Cd2PbSeTe2 [P3m1, No. 156]
functional: SCAN+rVV10
remark: doubtful: it includes the strain energy of another functional's geometry
formation energy from the elements: -0.39 eV per atom

Re3Se2Te4 [P3m1, No. 156]
functional: MS0
remark: doubtful: it includes the strain energy of another functional's geometry
formation energy from the elements: 0.18 eV per atom

C10H6Cl2AuI4N2 [P-1, No. 2]
functional: MS-PBEl
remark: doubtful: it includes the strain energy of another functional's geometry
formation energy from the elements: 0.08 eV per atom

Br6KTc [R-3, No. 148]
functional: OFR2
remark: doubtful: it includes the strain energy of another functional's geometry
formation energy from the elements: -0.85 eV per atom

BiLa2 [I4/mmm, No. 139]
functional: r2SCAN meta-GGA
formation energy from the elements: -0.92 eV per atom

CdHgO2 [P4/nmm]
functional: SOGGA
formation energy from the elements: -0.63 eV per atom

CdPd3 [P6_3/mmc, No. 194]
functional: OFR2
formation energy from the elements: -0.24 eV per atom

Hf5N3Si2 [R-3m, No. 166]
functional: N12
formation energy from the elements: -1.31 eV per atom

PbSi9C2 [P3m1]
functional: rev-vdW-DF2
formation energy from the elements: 0.70 eV per atom

AgAl5CuPt [P4mm, No. 99]
functional: DFT (PBEsol)
formation energy from the elements: -0.29 eV per atom

PdAg3 [P63/mmc]
functional: vdW-DF2
formation energy from the elements: -0.06 eV per atom

PbTe2Zn [P4/mmm, No. 123]
functional: HSE06 hybrid DFT
remark: doubtful: it includes the strain energy of another functional's geometry
formation energy from the elements: 0.00 eV per atom

Ag2Al5Ti [I4/mmm, No. 139]
functional: MACE-MPA-0 (machine-learned potential)
formation energy from the elements: -0.23 eV per atom

O8SnTa3 [P2, No. 3]
functional: r2SCAN meta-GGA
formation energy from the elements: -2.64 eV per atom

Co4FePt [F-43m, No. 216]
functional: DFT (PBEsol)
formation energy from the elements: 0.05 eV per atom

CdCu2PbTe4 [I-42m, No. 121]
functional: r2SCAN meta-GGA
formation energy from the elements: -0.24 eV per atom

AlCoLiNb [F-43m, No. 216]
functional: DFT-LDA
formation energy from the elements: -0.40 eV per atom

Cs2I6NaV [P-3m1, No. 164]
functional: r2SCAN meta-GGA
formation energy from the elements: -1.43 eV per atom

CsPo [F-43m]
functional: DFT (PBEsol)
formation energy from the elements: -0.03 eV per atom

HfMo2O10Sn [P-1, No. 2]
functional: r²SCAN+D3(BJ)
formation energy from the elements: -2.33 eV per atom

Cr3FeAl4 [P4/mmm]
functional: MACE-MPA-0 (machine-learned potential)
remark: not the ground state
formation energy from the elements: -0.07 eV per atom

RhC4N2H4Br2 [Cmmm, No. 65]
functional: DFT-LDA
remark: doubtful
formation energy from the elements: -0.32 eV per atom

BaHfO6V2 [P4/mmm, No. 123]
functional: r2SCAN meta-GGA
formation energy from the elements: -2.78 eV per atom

K2CoTe2 [Ibam], spins ferromagnetic
functional: optB88-vdW
remark: doubtful: it includes the strain energy of another functional's geometry
formation energy from the elements: -0.60 eV per atom

GePdSe4 [P2/m, No. 10]
functional: r²SCAN-L
remark: doubtful: it includes the strain energy of another functional's geometry
formation energy from the elements: -0.24 eV per atom

Mg2Sn2HgTe5 [Cm]
functional: r2SCAN meta-GGA
formation energy from the elements: -0.49 eV per atom

Ag2AlInS2Te2 [C2, No. 5]
functional: DFT (PBEsol)
formation energy from the elements: -0.39 eV per atom

Al3PdY4 [Pmm2, No. 25]
functional: BEEF-vdW
formation energy from the elements: -0.52 eV per atom

InGa3PAs2Sb [P1]
functional: DFT (PBEsol)
formation energy from the elements: -0.22 eV per atom

CaIn2O4 [Fd-3m, No. 227]
functional: DFT (PBEsol)
formation energy from the elements: -2.09 eV per atom

BaPb3S4 [P4/mmm, No. 123]
functional: DFT (PBEsol)
formation energy from the elements: -0.94 eV per atom

LaLuO3 [Pnma]
functional: MACE-MPA-0+D3(BJ) (machine-learned potential)
formation energy from the elements: -3.83 eV per atom